{"formula": "rutile TiO2 with 1 Ti replaced by Ga and 1 O by Cl in a supercell of 16 formula units", "case": "energetically preferred among the configurations studied, no residual stress, space group No. 8 (Cm), a ≤ b (ideal rutile host axes), monodomain at 0 K with strain held fixed", "xc": "LDA", "remark": "the same calculation in r2SCAN+rVV10 missed its lab check; the rutile cell can't hold a distortion that may lower it; the cell is polar, so this may be a frozen ferroelectric's response; undoped rutile TiO2 comes out much too soft", "lowest principal static permittivity": 65.7, "middle principal static permittivity": 137, "highest principal static permittivity": 360}
{"formula": "a (001) superlattice of perovskite SrZrO3 and BaZrO3", "case": "1 and 1 cation planes in turn, stress-free, space group P21/m, pseudocubic axes a ≤ b, single domain at 0 K and fixed strain", "xc": "PBEsol", "remark": "not checked against measurements", "lowest principal static permittivity": 36.9, "middle principal static permittivity": 43.1, "highest principal static permittivity": 52.3}
{"formula": "perovskite-phase PbTiO3 with Zr occupying 4 of the Ti sites in 8 formula units", "case": "single SQS, unstressed, space group Cc (No. 9), a ≤ b ≤ c (pseudocubic), single-domain, T = 0 K, strain held fixed", "xc": "LDA", "remark": "the same calculation in r2SCAN+rVV10 missed its lab check; the cell is polar, so this may be a frozen ferroelectric's response", "lowest principal static permittivity": 45.5, "middle principal static permittivity": 99.8, "highest principal static permittivity": 146}